## zirconium silver germanide (Zr2Ag3Ge) (Pmm2, no. 25)
HSE12s results
D(E) averaged from about 0.2 eV below to about 0.2 eV above EF: 0.331 states/eV per atom

## Y2AlSi2 (Immm), -1% biaxial strain in the (001) plane
HSE06 results
D(E) averaged from about 0.2 eV below to about 0.2 eV above EF: 0.355 states/eV per atom
total energy per atom referenced to zero strain: 2.221 meV/atom
average in-plane stress (σxx + σyy)/2 (tensile > 0): -1.852 GPa

## ordered ZnGa0.5Al0.5 (C2/m, no. 12)
rMS-RPBEl results
D(E) averaged from about 0.2 eV below to about 0.2 eV above EF: 0.310 states/eV per atom
Fermi-surface average of vF: 13.47 10⁵ m/s

## lanthanum iridium telluride (La2IrTe) (R-3m, no. 166)
optB88-vdW results
D(E) averaged from about 0.2 eV below to about 0.2 eV above EF: 0.662 states/eV per atom
Fermi-surface average of vF: 4.130 10⁵ m/s

## Ba2CuZn (R3m)
HSE06+D3(BJ) results
D(E) averaged from about 0.2 eV below to about 0.2 eV above EF: 0.742 states/eV per atom
Fermi-surface average of vF: 4.322 10⁵ m/s

## platinum cobalt oxide (PtCoO2) (R-3m, no. 166), [1-100], [11-20] shear strain component = +1.5%
r2SCAN+SOC results
D(E) averaged from about 0.2 eV below to about 0.2 eV above EF: 0.113 states/eV per atom
total energy per atom referenced to zero strain: 0.766 meV/atom
shear stress component: 1.621 GPa

## intermetallic NiAu (P4/nmm, no. 129), pressure: 2 GPa
PBEsol results
D(E) averaged from about 0.2 eV below to about 0.2 eV above EF: 1.052 states/eV per atom
Fermi-surface average of vF: 2.376 10⁵ m/s
near-EF spin polarization: -62.81 %
max. atomic spin moment ms: 0.513 Bohr magnetons

## intermetallic Ti3Rh2CoAl3 (P-62m, no. 189)
PBEsol results
D(E) averaged from about 0.2 eV below to about 0.2 eV above EF: 0.634 states/eV per atom
near-EF spin polarization: 17.22 %
modulus of rigidity (Hill average): 59.23 GPa
Young's modulus (Voigt–Reuss–Hill average): 158.7 GPa
c11: 262.9 GPa
c12: 149.1 GPa